Computed values

According to DD-r2SCAN, Hf incorporated on the Al sublattice in θ-Al2O3 [No. 12] (charge-state-specific ground-state geometry) (remark: the supercell may bias an open shell's anisotropy; not checked against measurements) has a strain derivative of the formation energy in charge state 0 under tensile biaxial strain in the (001) plane of -310 meV/% and a formation energy change per unit tensile strain under [100] uniaxial stress, defect charge 0 of -76 meV/%.